compound & space group & method & average volume per atom [Å³/atom] \\
\hline
CdMgS$_2$ & #160 & HSE06 & 24.1 \\